First-principles data

compound & space group & system & theory & remark & γ_surf [J/m2] \\
\hline
scandium indium aluminum nitride Sc2InAl2N5 & Imm2, no. 44 & (010) facet, 8.8 Å film & DFT-HSE06 & - & 1.01 \\
Au6CuSn12 & R-3 & (0001) surface, 7.6 Å film & SevenNet-l3i5 (machine-learned potential) & - & 0.27 \\
Ti-Cu-Ga compound Ti6CuGa2 & P-62m, no. 189 & (10-10) facet, 6.3 Å film & PET-MAD-S 1.6 (machine-learned potential) & - & 2.21 \\
Ti-Co-Al compound TiCoAl & P-62m, no. 189 & (10-10) facet, 8.0 Å film & PET-OMat-S (machine-learned potential) & - & 1.87 \\
RbAu3Si & R3m & (11-20) surface, 13.6 Å film & DFT-r2SCAN & - & 0.53 \\
BiSb3Te6 & Imm2, no. 44 & (100) facet, 6.5 Å film & r2SCAN+SOC & doubtful: it includes the strain energy of another functional's geometry & 0.21 \\
tin platinum germanide SnPtGe & F-43m, no. 216 & (110) facet, 11.0 Å film & DFT-HSE06 & doubtful: it includes the strain energy of another functional's geometry & 0.72 \\
Ca-Nb-Rh compound CaNbRh2 & P4/mmm, no. 123 & (110) facet, 8.9 Å film & rev-vdW-DF2 & doubtful: it includes the strain energy of another functional's geometry & 1.48 \\
nickel monoaluminide (NiAl) & P3m1, no. 156 & (11-20) facet, 4.1 Å film & EAM (force field) & - & 1.70 \\
TlHClBr & Cm, no. 8 & (010) facet, 15.0 Å film & DFT-HSE06 & doubtful: it includes the strain energy of another functional's geometry & 0.05 \\
RbAmO2F2 & R-3m, no. 166 & (11-20) facet, 4.2 Å film & DFT-r2SCAN & - & 0.26 \\
magnesium platinum palladium boride Mg2Pt4Pd2B & I4/mmm, no. 139 & (101) facet, 9.3 Å film & DFT-HSE06 & doubtful: it includes the strain energy of another functional's geometry & 1.69 \\
zirconium vanadium telluride Zr2VTe4 & C2/m, no. 12 & (110) facet, 11.2 Å film & DFT-r2SCAN & - & 0.66 \\
Ti6CuTe2 & P-62m & (10-10) surface, 18.3 Å film & DFT (LDA) & doubtful: it includes the strain energy of another functional's geometry & 1.55 \\
Sc-Ir compound Sc4Ir3 & R-3m, no. 166 & (0001) facet, 21.9 Å film & r2SCAN+SOC & - & 1.15 \\
zirconium vanadium nitride Zr2VN3 & Immm, no. 71 & (010) facet, 4.5 Å film & DFT-PBEsol & - & 1.39 \\